Calculated properties

Y₅Sn₃ [P6₃/mcm], no spin by r2SCAN+rVV10 → density 5.86 g/cm³, cohesive energy per atom 4.90 eV/atom, total DOS at the Fermi energy 0.528 per eV per atom
Lu5Pd4Si6 [Immm] by DFT (r2SCAN) → density 9.14 g/cm³, energy relative to competing phases -31 meV/atom, cohesive energy per atom 5.38 eV/atom, total DOS at the Fermi energy 0.24 per eV per atom
AlZr₆N₄ [Cmcm] by DFT (r2SCAN) → density 6.61 g/cm³, energy relative to competing phases 51 meV/atom, cohesive energy per atom 6.68 eV/atom, total DOS at the Fermi energy 0.37 per eV per atom
YThIr₂ [Amm2] by DFT (r2SCAN) → density 13.17 g/cm³, energy relative to competing phases 6 meV/atom, cohesive energy per atom 7.05 eV/atom, total DOS at the Fermi energy 0.47 per eV per atom
Mg2Si [Pnma] by DFT (r2SCAN) → density 2.18 g/cm³, energy relative to competing phases 89 meV/atom, cohesive energy per atom 2.81 eV/atom, total DOS at the Fermi energy 0.12 per eV per atom; vs lab value: Mg2Si (antifluorite, Fm-3m): density = 1.99 g/cm³
RbK₂GdV₂O₈ [P-3m1] by r2SCAN+U → density 3.86 g/cm³, energy relative to competing phases 1 meV/atom
Y₂Ti₃O₉ [Pmc2₁] by DFT (r2SCAN) → density 4.72 g/cm³, energy relative to competing phases 36 meV/atom, cohesive energy per atom 6.97 eV/atom
PtGe₂ [Pnnm] by DFT (r2SCAN) → density 10.64 g/cm³, energy relative to competing phases 16 meV/atom, cohesive energy per atom 4.80 eV/atom, total DOS at the Fermi energy 0.34 per eV per atom
NiWO₄ [P2₁/c] by r2SCAN+U+rVV10 → density 7.84 g/cm³, energy relative to competing phases 90 meV/atom
PrCo2P2 [I4/mmm] by DFT (r2SCAN) → density 6.91 g/cm³, energy relative to competing phases 1 meV/atom, total DOS at the Fermi energy 0.47 per eV per atom
Mg4Rh7As6 [Im-3m] by DFT (r2SCAN) → density 7.96 g/cm³, energy relative to competing phases -72 meV/atom, cohesive energy per atom 4.36 eV/atom, total DOS at the Fermi energy 0.33 per eV per atom
SrHf₄Se₈ [R-3m] by DFT (r2SCAN) → density 6.57 g/cm³, energy relative to competing phases -7 meV/atom, cohesive energy per atom 5.30 eV/atom, total DOS at the Fermi energy 0.33 per eV per atom
ScOBr [Pmmn] by r2SCAN+rVV10 → density 3.87 g/cm³, energy relative to competing phases -35 meV/atom, cohesive energy per atom 5.93 eV/atom
Li₃IrO₄ [Cmmm] by DFT (r2SCAN) → density 6.40 g/cm³, energy relative to competing phases 10 meV/atom, cohesive energy per atom 4.55 eV/atom
Mn₅Ga [Cmmm] by DFT (r2SCAN) → density 6.49 g/cm³, energy relative to competing phases 10 meV/atom, cohesive energy per atom 3.26 eV/atom, total DOS at the Fermi energy 0.51 per eV per atom
CuBeGaSe3 [C2221] by DFT (r2SCAN) → density 5.19 g/cm³, energy relative to competing phases 25 meV/atom, cohesive energy per atom 3.69 eV/atom